Q: What does G₀W₀@r2SCAN give for Na3AgCl4 [Pm-3m]?
A: The offset of the lowest direct bandgap above the fundamental bandgap in one-shot GW before excitonic corrections is 2.23 eV.

Q: What does r2SCAN+rVV10 give for MoReO$_4$F$_2$ [P4/mmm] (remark: the magnetic order is undecided)?
A: The site magnetic moment (max.) is 0.42 Bohr magnetons, the magnetization is 0.07 T, the absolute value of the spin polarization at E$_F$ is 4 % and the energy advantage of parallel spin alignment over the best alternative arrangement is 1 meV per magnetic atom.

Task: estimate the DFT-r2SCAN result for YZn$_2$ [Imma].
Answer: electron-phonon resistivity at 300 K 32 μΩ-cm

Task: estimate the r2SCAN+rVV10 result for PbSnGe$_2$Te$_4$ [R3m].
Answer: enthalpy of formation -0.2 eV atom⁻¹

Q: What does DFT-PBE give for NaZrS$_2$ [P6$_3$/mmc]?
A: The site magnetic moment (max.) is 0.32 Bohr magnetons, the magnetization is 0.10 T, the absolute value of the spin polarization at E$_F$ is 44 % and the energy advantage of parallel spin alignment over the best alternative arrangement is 3 meV per magnetic atom.

Task: estimate the DFT-r2SCAN result for SrCdSn [Pnma].
Answer: solar absorptance of a flat surface 47 %, quasi-static Q$_{LSPR}$ (−ε$_1$/ε$_2$) at 300 nm 0.75, reflectance at 300 nm 57 % and luminous transmittance in daylight (10 nm film) 14 %

Task: estimate the a learned potential, harmonic, on a structure that the potential relaxed and DFT didn't result for LaAl [Pm$\bar{3}$m].
Answer: wavenumber of the lowest-lying q = 0 optical phonon computed with an ML potential (negative for an unstable mode) 193 cm^-1, MLIP highest zone-center phonon frequency without the non-analytical correction 193 cm^-1, lowest phonon frequency at cell-doubling wavevectors from a machine-learning potential (negative if imaginary) 27 cm^-1, largest imaginary phonon frequency from a machine-learning potential (given as negative, 0 if none) 0 cm^-1, phonon ω$_{max}$ (MLIP) 246 cm^-1 and mean phonon frequency ⟨ω⟩ (MLIP) 147 cm^-1

Task: estimate the r2SCAN+rVV10 result for ThSi2-type BaGe2 [I41/amd].
Answer: solar absorptance of a flat surface 50 %, quasi-static Q$_{LSPR}$ (−ε$_1$/ε$_2$) at 633 nm 0.23, reflectance at 633 nm 45 %, luminous transmittance in daylight (10 nm film) 45 %, absolute reflectance anisotropy between polarizations at 633 nm 22 points and intermediate principal plasma energy normalized to the largest 1

Task: estimate the DFT-r2SCAN result for RaSiO$_3$ [Cmc2$_1$].
Answer: magnetic moment 0.0 μ_B/atom

Task: estimate the r2SCAN+rVV10 result for SrLa$_2$GeSe$_2$ [I4mm].
Answer: volume per atom 30 Å³/atom

Task: estimate the r2SCAN+rVV10 result for MgIn$_2$SnP$_4$ [I$\bar{4}$2m].
Answer: theoretical density 4.10 g/cc, energy relative to competing phases 0 meV atom⁻¹ and E$_{coh}$ 3.47 eV atom⁻¹

Q: What does DFT-PBEsol give for monoclinic WP$_2$?
A: The electron–phonon coupling constant times mean square phonon energy is 292 meV² and the ω$_{log}$ is 24.3 meV.